Computed values

We ran r2SCAN on CmPd₃ (Pm-3m) (-1.5% [110] uniaxial strain) and found that its density of states N(E) averaged over approximately E_F ± 0.4 eV is 0.417 states/eV per atom, its max. atomic spin moment m_s is 6.742 μ_B, its energy relative to the unstrained structure is 2.061 meV atom⁻¹ and its axial stress under uniaxial loading (tensile positive) is -2.509 GPa.
We ran LDA on HfCoAl₅ (P4/mmm) and found that its density of states N(E) averaged over approximately E_F ± 0.2 eV is 0.339 states/eV per atom.
We ran MACE-MPA-0 (machine-learned potential) on ScCoC₂ (Amm2) and found that its shear modulus (VRH average) is 102.3 GPa, its VRH Young's modulus is 258.7 GPa, its VRH Poisson's ratio is 0.264, its longitudinal wave velocity of the polycrystalline aggregate is 7.956 km s⁻¹, its v_t (polycrystal) is 4.503 km s⁻¹ and its Θ_D (elastic) is 680.3 K.
When Ti₄Mo₃ (Cm) (at 10 GPa) is calculated with PBEsol+DMFT, the largest persistent d-electron local moment in the paramagnet is 0.165 μ_B, the maximum instantaneous local moment of a d shell is 1.745 μ_B and the effective mass enhancement is 1.148.
When wolframite-type ScTaO4 (P2/c) (+2.4% uniaxial strain along [010]) is calculated with r2SCAN, the volume is 12 Å³/atom.
When La6IrO12 (R-3) (+3% biaxial strain in the (0001) plane) is calculated with LDA, the volume is 16 Å³/atom.
We ran r2SCAN on WRh₃ (Pm-3m) and found that its calculated band-gap energy is 0.0 eV.
When Ba6TiO8 (Fm-3m) is calculated with r2SCAN, the CBM effective mass is 0.65 m_0.
We ran r2SCAN on Hf₂Pt₂GaBi (Pmm2) and found that its volume is 21 Å³/atom.
When Pb2LaBiO6 (C2/m) is calculated with SevenNet-0 (machine-learned potential), the bulk modulus K is 99 GPa.
We ran MACE-MPA-0 (machine-learned potential) on MgYRh₂Sn₂ (P-3m1) and found that its elastic stiffness coefficient c44 is 43.06 GPa, its VRH Poisson's ratio is 0.322, its longitudinal wave velocity of the polycrystalline aggregate is 4.342 km s⁻¹, its v_t (polycrystal) is 2.224 km s⁻¹ and its Θ_D (elastic) is 271.6 K.
We ran PBEsol on LuCu6Se8 (Fm-3m) and found that its E_f is -0.3 eV atom⁻¹.
We ran MACE-MPA-0 (machine-learned potential) on Ba4Bi2S (I4/mmm) (at 1.5 GPa) and found that its volume is 43 Å³/atom.
We ran DD-RSH-CAM on BaSiTe₃ (C2/m) and found that its calculated minimum vertical band gap is 1.882 eV.
We ran PBEsol on CdHg3Zn3Te7 (R3m) (-2.4% biaxial strain in the (0001) plane) and found that its volume is 31 Å³/atom.
When ZrFePd₂ (I4/mmm) is calculated with HSE06, the calculated band-gap energy is 0.0 eV.
We ran r2SCAN on MnCuSn (Pnma) and found that its volumetric mass density is 7.939 g/cm^3, its ⟨d_NN⟩ is 2.640 angstrom, its unit-cell edge length a is 4.971 angstrom, its b-axis length is 4.244 angstrom, its c is 9.407 angstrom and its average nearest-neighbor distance at the 10-coordinate Cu site is 2.743 angstrom.
We ran SOGGA11-X on BiNS₂Cl₆ (Immm) and found that its calculated band-gap energy is 3.3 eV.
When TaNbRu3Co3 (P-4m2) is calculated with SevenNet-0 (machine-learned potential), the volume is 14 Å³/atom.
We ran PET-OMAD-S (machine-learned potential) on Hg₂GeTe₄ (I-42m) (remark: without LO-TO splitting) and found that its highest optical phonon frequency at Γ is 221 cm⁻¹.
We ran MS2 on graphite (C) (P6₃/mmc) and found that its spectral reflectance at 589 nm is 27.36 %, its n at 589 nm is 2.515, its Im(ñ) at 589 nm is 1.222, its n at 193 nm is 0.789 and its Im(ñ) at 193 nm is 0.607. When it is measured, the refractive index is 2.5 (graphite, at 589 nm).
When Pb₂SnZnTe₄ (C2/m) is calculated with SevenNet-l3i5 (machine-learned potential), the E_f is -0.3 eV atom⁻¹.
We ran MS-PBEl on LaRuIrAsP (C222) and found that its E_f is -0.9 eV atom⁻¹.
When V2ReS6 (Cm) (+1.5% uniaxial strain along [010], other dimensions held) is calculated with r2SCAN+D3(BJ), the ⟨d_NN⟩ is 2.339 angstrom, the shortest bond length from V to its first coordination sphere is 2.333 angstrom and the d_max from V to its first coordination shell is 2.348 angstrom.